HSE06 run on Si hopping along Si⁰-Si³⁺-O at a Si(001)/SiO2 interface, model A (entry 1: Si-Si 2.39 Å, Si-O-Si 118°) at +3.2% strain finished: formation energy relative to the atom in crystalline Si = 2.82 eV, energy change in the hop = 1.65 eV, migration barrier = 1.80 eV
r²SCAN (CP2K, relaxed, cutoff ry: 1400, force limit: 0.09, spin orbit: False) run on Ge moving along the O-Si⁴⁺-O linkage at the boundary of SiO2 with (110)-oriented silicon (structure D, around site 8, 127° and 136° Si-O-Si bridges) finished: formation energy relative to the atom in crystalline Si = 4.15 eV
HSE06 (VASP, on relaxed structures) run on B migration along the Si⁰-Si¹⁺-O path at the Si(001)/SiO2 interface (model A, entry 29: Si-Si bond length 2.37 Å, Si-O-Si bond angle 141°) under -1.2% strain finished: formation energy relative to the atom in crystalline Si = 1.28 eV
HSE06 run on Si²⁺–O–Si⁴⁺ migration pathway for As across bridge #32 (157° angle at O) at the model A Si(110)–SiO2 interface finished: formation energy relative to the atom in crystalline Si = 4.47 eV, energy change in the hop = -0.400 eV, migration barrier = 1.40 eV
PET-MAD (a learned potential) run on P migration along the Si²⁺–O–Si²⁺ path at the Si(110)/SiO2 interface (model A, across 24, Si–O–Si angle of 146°) finished: formation energy relative to the atom in crystalline Si = 3.85 eV